Calculated properties

BaPb5ZrO8 (barium lead zirconium oxide) (Immm) was studied in MACE-MPA-0 (machine-learned potential) (remark: without LO-TO splitting), where its highest-frequency Γ mode without LO–TO splitting equals 530 cm^-1.